First-principles data

According to RPBE, phosphorus incorporated on the selenium sublattice in PdTeSe (space group No. 156) (11.1% P substitution) has a density of states within about 0.4 eV of the Fermi level of 0.431 states/eV per atom.
At the r²SCAN level, the neutral thorium self-interstitial in NaTh3 (space group No. 221) (cell size N_atoms = 32) shows a density of states within about 0.4 eV of the Fermi level of 1.316 states/eV per atom.